DFT results

rev-vdW-DF2 predicts that solid Al(C4H14BN2)2H (C4H14BN2 has SMILES CN(C)[BH2-]N(C)C) (molecular crystal, space group Pnn2, 2 formula units per primitive cell, an ordered model of a disordered crystal) has a ρ of 1.052 g/cm3, a shortest of the three unit-cell edge lengths of 6.355 Å, a second-shortest cell length of 10.052 Å and a largest of the lattice parameters a, b and c of 11.368 Å. r2SCAN+rVV10 predicts that Pt(MeCp)Me3 adsorbed on bare Pt(111) (undissociated, 0.94 molecules/nm²) (remark: partly dissociated, with a bond stretched by over 18%) has a deformation energy of the surface of 0.21 eV, an adsorbate distortion energy of 2.17 eV, an adsorbate-slab interaction energy, excluding deformation energies of -4.03 eV and an adsorption energy contribution from nonlocal vdW correlation of -0.83 eV. CCSD(T)//ωB97X-D3(BJ) gives WOCl → WCl + O (gas phase) (remark: not checked against measurements; some of this molecule's thresholds have a large triples correction) a bond dissociation energy D_0 of 7.62 eV. ωB97X-D3(BJ) gives the ligand-exchange pathway from MoO2I2 + BH3 to MoH(O)2I + BH2I in the gas phase a distance between the Mo and I atoms of the reacting bond in the first reactant of 2.57 Å, a Mayer bond order of the reacting Mo-I bond in the first reactant of 1.12, a Hirshfeld charge of Mo in the first reactant of 0.75 e, a B–H bond length (reacting bond, second reactant) of 1.20 Å, a Mayer bond order (MBO) of the reactive B–H bond in the second reactant of 0.98 and a charge on the boron centre in the second reactant by Hirshfeld partitioning of 0.18 e. hybrid DFT (HSE06) predicts that nitrogen substituting for oxygen in monoclinic Ga2O3 (oxygen site having 3 gallium neighbours, mean distance 1.91 Å, excess of spin-up over spin-down worth 0 μB at charge +3 and 1 μB at charge +2, charge +3 relaxed to a metastable form) (remark: one charge is never the lowest (negative U); a lower electronic state was found; such values missed their lab check) has a Franck–Condon relaxation energy in charge state +3 after a vertical transition from charge state +2 of 1.39 eV, a HR factor, q = +3, starting at the q = +2 geometry of 37, an effective phonon energy ħΩ in charge state +3, along the +3/+2 configuration coordinate of 33 meV, a Franck–Condon relaxation energy in charge state +2 after a vertical transition from charge state +3 of 1.55 eV, a HR factor, q = +2, starting at the q = +3 geometry of 40 and an effective phonon energy ħΩ in charge state +2, along the +3/+2 configuration coordinate of 34 meV. rev-vdW-DF2//r2SCAN+rVV10 predicts that the reaction H2O(g) → OH* + H* (dissociative adsorption) at two neighbouring atoms of a step's edge (bare Si and bare Si) on otherwise H-covered 4H-SiC(000-1) with bilayer steps (2.62 nm² cell) (remark: not checked against measurements; a structure isn't fully relaxed; its electronic state is in doubt) has an energy of reaction, from isolated reactants to product of -3.93 eV. rev-vdW-DF2 predicts that 2L H-MoTe2 (parallel, AbA BcB → AbA CaC sliding) (out-of-plane pressure of 1 GPa, stacking labeled bottom to top, anions in uppercase) (remark: not checked against measurements; sensitive to the choice of valence shells) has a shear domain wall energy γDW from the Frenkel-Kontorova model of 1.094 eV/nm, a γDW (tensile, Frenkel-Kontorova) of 1.753 eV/nm and a tensile soliton width (Frenkel-Kontorova model) of 4.36 nm. optB88-vdW//r2SCAN+rVV10 gives the reaction C2H3O2* + H2O → AcOH + OH* at a full inhibitor layer of acetic acid (bound by AcOH → C2H3O2* + ½ H2; 5.6 per nm²) on pristine TiN(100) (A = 1.78 nm² per cell) (remark: r2SCAN+rVV10 missed its lab check on layers' densities and losses; a higher saddle may lie on the way; the saddle may be that of another motion; the top comes before the co-reactant splits) an Ea from the adsorbed state of 1.34 eV and a ΔETS (vs. separated reactants) of 0.64 eV. HSE06 (relaxed in HSE06) predicts that F on O's site in amorphous In-Zn oxide (In:Zn = 1:1) (at an O site originally bonded to Zn at 1.93 Å, Zn at 1.95 Å, In at 2.05 Å, Zn at 2.18 Å) (remark: a learned potential made the glass; not checked against measurements; one site in one model) has an O-vacancy filling reaction energy vs. ½F2 (q_empty = 0, q_filled = +1, EF at CBM, favorable below zero) of -4.09 eV and an O-vacancy filling reaction energy vs. ½F2 (q_empty = +2, q_filled = +1, EF at CBM, favorable below zero) of -3.74 eV. harmonic transition-state theory on RPBE//rev-vdW-DF2 predicts that CHCCCCH* dissociation into CHCCC* and CH* on Mo(110) has a log10 kf(200 °C) in s⁻¹ of 8.1, a log10 kf(300 °C) in s⁻¹ of 9.0, a log10 kf(400 °C) in s⁻¹ of 9.7 and a lg(k_rev/s⁻¹) at 300 °C, site-normalised, unit coverages of 1.7. r2SCAN-D4/SMD//B3LYP-D4 gives the aqueous cleavage of the Ti-O bond of Ti(OH)3-OTi(OH)3 (a cluster model of TiO2) by two HF (3 further explicit waters, etchant at 1 mol/L, its parts already together, a path on which the metal first binds the new group) (remark: this method missed its lab check; includes the metal's uptake of water; the metal may hold too few waters; forms with a further bridge, which can be much lower, were left out) a ΔG(separated reactants → Int3, 25 °C) with the bond unbroken and a new metal-bound group other than H₂O of -69.2 kJ mol⁻¹, a ΔG(TS4) vs. separated reactants (H transfer, 25 °C) of -35.5 kJ mol⁻¹, a Gibbs energy of the fourth intermediate relative to the separated reactants (with the bond whole and a new group other than water on the metal, 25 °C) of -33.4 kJ/mol, a G(TS5, Ti–O cleavage) − G(separated reactants) at 25 °C of -29.2 kJ mol⁻¹ and a ΔG(separated reactants → product complex) at 25 °C of -41.1 kJ mol⁻¹. transition-state theory on r2SCAN+rVV10 predicts that the reaction Si-O + H2O → Si-OH + H-O of one molecule with one Si-O bond in amorphous Zn2SiO4 (at one 1.62 Å bond picked for a low transition state, with the attacked Si bonded to 4 O, and the leaving O to 1 Si and 2 Zn at angles of 95° and 142° to the bond) (remark: not checked against measurements; a learned potential made the glass; other bonds change too; includes the molecule's move from another atom, where it may react more easily; rough, as the saddle's unstable mode wasn't resolved; the attacked bond doesn't fully break; no tunnelling or back reaction) has a log10 of the attempt frequency in s⁻¹ at 25 °C, including the zero-point energy factor of 13.0, a log10 of the attempt frequency in s⁻¹ at 400 °C, including the zero-point energy factor of 12.9 and a log10 of the attempt frequency in s⁻¹ at 900 °C, including the zero-point energy factor of 12.9. CCSD(T)//ωB97X-D3(BJ) gives gaseous WCl3 (name: tungsten trichloride) (remark: not checked against measurements) a vertical IP of 8.43 eV, an E(neutral) − E(anion) with both at the neutral equilibrium geometry of 1.57 eV, an adiabatic electron affinity (AEA) of 1.85 eV and a vertical detachment energy of the anion of 2.58 eV. RPBE-D3//r2SCAN+rVV10 predicts that HfCl4 adsorbate on the clean (110) face of rutile-structured TiO2 (undissociated, 0.87 molecules/nm²) (remark: not checked against measurements; depends on the slab's thickness; at best metastable, as a reacted form is lower in r2SCAN+rVV10) has an E_ads (negative for stable adsorption) of -1.48 eV. r2SCAN+rVV10//rev-vdW-DF2 gives the loss of one F atom from adsorbed IrF6 to the Al/Ir-terminated IrAl(110) surface, leaving IrF5* and F* (remark: the same calculation in rev-vdW-DF2 missed its lab check; the surface itself rearranges; it probably has a faster way to split) an intrinsic activation energy of the surface step, from the adsorbed reactant of 0.04 eV and an Ea,app (from the gas-phase reactant) of -4.51 eV. PBE0-D3(BJ) gives the gas-phase reaction POCl3 → POCl2 + Cl an interatomic distance from phosphorus to the chlorine atom of the leaving ligand in the reactant of 1.998 Å, a total bond order to the leaving ligand (Wiberg-Mayer analysis) of 0.83, a reciprocal of the compliance constant of the bond that breaks of 298 N/m, a total Bader charge of the departing ligand in the reactant complex of -0.58 e and a vertical electronic dissociation energy (unrelaxed fragments) of 363 kJ mol⁻¹.